triclinic Ga<sub>2</sub>Si<sub>2</sub>S<sub>3</sub>O<sub>3</sub> [P1, triclinic], at the lattice parameters of Al<sub>2</sub>Si<sub>2</sub>S<sub>3</sub>O<sub>3</sub> / DD-r2SCANH / theoretical VBM–CBM gap: 3.28 eV
tetragonal stannic sulfide [I4/mmm, tetragonal] / DFT (LDA) / lowest optical phonon frequency at Γ (imaginary shown as negative): 23.61 cm-1